Simulation summary

compound & symmetry & system & theory & remark & result \\
\hline
Nb2Mn3Ni & P63/mmc & - & r2SCAN+DMFT at 600 K with a fixed double counting, paramagnetic, with an assumed rate for phonons & with mostly assumed scattering & dc resistivity ρ at T = 600 K (DMFT) 78 μΩ cm; paramagnetic DMFT Seebeck coefficient at 600 K 4 μV/K \\
hexagonal MnFeAs & P$\bar{6}$2m & - & r2SCAN+DMFT at 600 K with a fixed double counting, paramagnetic, with an assumed rate for phonons & - & dc resistivity ρ at T = 600 K (DMFT) 238 μΩ cm; paramagnetic DMFT Seebeck coefficient at 600 K -6 μV/K \\
hexagonal Hf$_{2}$NbMn$_{3}$ & P6$_{3}$/mmc & double counting: fixed, bands: r2scan, kelvin: 600 & r2SCAN+DMFT at 600 K with a fixed double counting, paramagnetic, with an assumed rate for phonons & - & dc resistivity ρ at T = 600 K (DMFT) 94 μΩ cm \\
orthorhombic Fe$_{2}$Ni$_{5}$Ga & Fmmm & - & r2SCAN+DMFT at 600 K with a fixed double counting, paramagnetic, with an assumed rate for phonons & - & dc resistivity ρ at T = 600 K (DMFT) 101 μΩ cm; paramagnetic DMFT Seebeck coefficient at 600 K 4 μV/K \\
tetragonal Sr$_{3}$CaMn$_{2}$FeO$_{10}$ & I4mm & - & PBEsol+DMFT at 600 K, paramagnetic, with an assumed rate for phonons & - & dc resistivity ρ at T = 600 K (DMFT) 705 μΩ cm; Seebeck coefficient S at T = 600 K from dynamical mean-field theory -16.9 μV/K \\
Re12Fe17 & I-43m & - & r2SCAN+DMFT at 600 K with a fixed double counting, paramagnetic, with an assumed rate for phonons & - & dc resistivity ρ at T = 600 K (DMFT) 117 μΩ cm; Seebeck coefficient S at T = 600 K from dynamical mean-field theory 2.4 μV/K \\
hexagonal Ti$_{2}$Co$_{12}$P$_{7}$ & P$\bar{6}$ & - & r2SCAN+DMFT at 600 K with a fixed double counting, paramagnetic, with an assumed rate for phonons & - & dc resistivity ρ at T = 600 K (DMFT) 225 μΩ cm; Seebeck coefficient S at T = 600 K from dynamical mean-field theory -1.4 μV/K \\
MnFe5Al6 & Cmmm & - & r2SCAN+DMFT at 600 K with a fixed double counting, paramagnetic, with an assumed rate for phonons & - & dc resistivity ρ at T = 600 K (DMFT) 103 μΩ cm; paramagnetic DMFT Seebeck coefficient at 600 K -3 μV/K \\
orthorhombic MnOs & Pmma & - & r2SCAN+DMFT at 600 K with a fixed double counting, paramagnetic, with an assumed rate for phonons & with mostly assumed scattering & dc resistivity ρ at T = 600 K (DMFT) 22.8 μΩ cm \\
Co8GaGe7 & R3 & double counting: fixed, bands: r2scan, kelvin: 600 & r2SCAN+DMFT at 600 K with a fixed double counting, paramagnetic, with an assumed rate for phonons & with mostly assumed scattering & dc resistivity ρ at T = 600 K (DMFT) 250 μΩ cm; Seebeck coefficient S at T = 600 K from dynamical mean-field theory -7.4 μV/K \\
CaRuO4 & P-1 & double counting: following, bands: r2scan, kelvin: 600 & r2SCAN+DMFT at 600 K, paramagnetic, with an assumed rate for phonons & - & dc resistivity ρ at T = 600 K (DMFT) 1426 μΩ cm; Seebeck coefficient S at T = 600 K from dynamical mean-field theory -15.4 μV/K \\
L21 Co$_{2}$TiGe & - & - & r2SCAN+DMFT at 600 K with a fixed double counting, paramagnetic, with an assumed rate for phonons & - & dc resistivity ρ at T = 600 K (DMFT) 132 μΩ cm \\